CrIr3 in Pmmn, neutral Ir vacancy (site 1 of 2), 32-atom cell by DFT-r2SCAN → average DOS within approximately ±0.4 eV of the Fermi level 0.804 states/eV per atom, spin polarization near EF 20.36 %, net spin magnetic moment per cell 6.864 μB, max. atomic spin moment ms 2.046 μB
SnGeSi4 in #119, (100) surface, 8.0 Å thick hydrogen-passivated film by optB86b-vdW (remark: doubtful: it includes the strain energy of another functional's geometry) → surface energy γ relative to the bulk crystal and gas-phase H2 0.344 J/m^2
BaZnTiSe4 in #125 by DFT-PBEsol → calculated minimum direct energy gap 1.925 eV
CaMo6Te6 in #174, neutral Va_Te defect (site 1 of 2), relative to the pure elements, supercell of 26 atoms by PET-OMat-S (machine-learned potential) → energy of formation 2.40 eV
La2LuScO6 in P-6m2 by DFT-PBEsol → lowest q = 0 optical phonon frequency ν_opt (minus sign if imaginary) 68.24 1/cm
UAg2Tl2Se4 in #12, (010) surface, thickness t = 8.3 Å by BEEF-vdW → average DOS within approximately ±0.2 eV of the Fermi level 0.355 states/eV per atom, spin polarization near EF 100 %, max. atomic spin moment ms 2.422 μB
Hg2Zn4SeTe5 in #8, neutral Te_Hg defect (next to 2 Se and 2 Te), relative to the pure elements, supercell of 36 atoms by TM (remark: doubtful: it includes the strain energy of another functional's geometry) → energy of formation 1.33 eV
AuCuSn2 in #1, neutral Sn_i defect, relative to the pure elements, supercell of 24 atoms by DFT-PBEsol → energy of formation 1.24 eV
Sr2CaAu in #62, (010) surface, thickness t = 10.3 Å by r2SCAN+SOC → average DOS within approximately ±0.2 eV of the Fermi level 0.888 states/eV per atom
Y3N2 in #166, (11-20) surface, thickness t = 6.9 Å by DFT-PBEsol → work function 2.91 eV
Ta2Si in I4/mcm by DFT-r2SCAN → lattice parameter a 6.171 Å, length of lattice vector c 5.045 Å [observed: a = 6.145, c = 5.029 Å (tetragonal)]
Sr2Pd4Zn5 in #69, neutral Va_Pd defect, relative to the pure elements, supercell of 33 atoms by PET-OMAD-S (machine-learned potential) → energy of formation 1.61 eV
Ti in #191, Pt_Ti defect (14-fold site), 1 out of 36 by DFT-r2SCAN → substitutional energy -1.51 eV
low-cristobalite BeF2, (001) surface, thickness t = 5.0 Å by TPSS → calculated minimum direct energy gap 7.514 eV
NbW3Mo2 in #123, (101) surface, thickness t = 12.0 Å by rev-vdW-DF2 → work function 4.29 eV
Hf2MnRh in #123, (110) surface, thickness t = 6.7 Å by optB88-vdW (remark: doubtful: it includes the strain energy of another functional's geometry) → specific surface energy 2.41 J/m^2